First-principles data

TM gives Al2Ga5PAs6 in R3m (remark: doubtful: it includes the strain energy of another functional's geometry) an E_form of -0.34 eV atom⁻¹.

PBEsol gives Cd3SnSSe3 in R3m a volume per atom of 22.5 Å³/atom.

PET-OMat-S (machine-learned potential) predicts that AuPtPd2 in P4/mmm has a lowest optical phonon frequency at Γ (imaginary shown as negative) of 67.17 cm⁻¹.

rVV10 predicts that YTeI in Pmmn has an arithmetic mean of the Voigt and Reuss shear moduli of 13.67 GPa, a polycrystalline Young's modulus (Hill) of 34.32 GPa and a Poisson's ratio νH in the Hill approximation of 0.256.

r²SCAN gives BiLuLi2Te4 in P2/m an E_form of -1.02 eV atom⁻¹.

HSE06 gives Cs3Bi2Br9 in P-3m1 (+3% biaxial strain in the (0001) plane, other dimensions held) an average distance from each atom to its closest neighbor of 3.085 Å, a shortest center-to-vertex distance in the Br coordination polyhedron of 2.731 Å and a longest Br–neighbour distance in the first coordination sphere of 3.031 Å.

PBEsol gives Ga2BeTe3Se in P1 a bulk modulus K of 40 GPa.

LDA gives ordered NbW0.5Mo4.5 in Immm a DOS within ~0.4 eV of EF of 0.577 states/eV per atom.

LDA gives Cu3AsS4 in I-42m (remark: without LO-TO splitting) a highest optical phonon frequency at Γ of 344 cm⁻¹.

r²SCAN+rVV10 gives PbAg2SrCl6 in R-3 a volume per atom of 28.4 Å³/atom.

PET-OMat-S (machine-learned potential) gives HgAg2LaSi in I4mm a volume per atom of 22.4 Å³/atom.

LDA+SOC gives ordered Sc2Hf0.5Ti0.5In3 in I4/mmm a DOS within ~0.4 eV of EF of 0.924 states/eV per atom and a largest atomic spin magnetic moment of 0.018 Bohr magnetons.

PET-OMat-S (machine-learned potential) gives hexagonal Pd2Ge ((0001)-plane biaxial strain: -1%) (remark: without LO-TO splitting) a highest optical phonon frequency at Γ of 230 cm⁻¹.

rVV10 predicts that CdI2-type SiS2 in P-3m1 (+3% biaxial strain in the (0001) plane, other dimensions held) has a lowest optical phonon frequency at Γ (imaginary shown as negative) of 215.4 cm⁻¹.

optB88-vdW gives ordered AlP0.25As0.25Sb0.5 in R3m ([1-100]–[11-20] shear strain: +3.6%) a strain energy of 4.068 meV per atom and a shear component of the stress tensor of 1.389 GPa.

HSE06 gives GaKH2 in Cmcm an a-axis lattice constant of 5.439 Å, a cell parameter along the b axis of 12.01 Å, a c lattice constant of 4.535 Å and a ρ of 2.485 g/cm3.